Calculated properties

Task: estimate the r2SCAN+rVV10 result for a surface Cu atom (bonded to H and 9 Cu; level with the adsorbate-free surface's top heavy atom; one of 2 alike) beside the adsorbed product of the step N2H4 → NHNH2* + H* (N2H4 dissociates at a bond to H) on clean Cu(111) (adsorbed at a surface density of 1.14 × 10¹⁴ per cm²) (remark: the product may have lower forms).
Answer: bonded Cu–H distance 1.70 Å, shortest Cu–Cu bond length 2.48 Å and maximum bond distance r_max(Cu–Cu) 2.59 Å